Calculated properties

Experiment gives unstrained ZnSe (zincblende, F-43m) a density of 5.3 g/cm³ (300 K). ZnSe in R3m (+1% biaxial strain in the (0001) plane) was studied in HSE06, where its lattice constant a equals 4.069 Å, its c equals 39.33 Å, its crystal density equals 5.101 g/cc, its mean distance to the closest neighbouring atom equals 2.474 Å, its shortest bond length from Se to its first coordination sphere equals 2.471 Å and its longest Se–X distance (X = first-shell neighbor) equals 2.484 Å.
Within MACE-MPA-0+D3(BJ) (machine-learned potential), CaMg$_{7}$O$_{8}$ in P3m1 is found to have a formation energy of -2.8 eV/atom.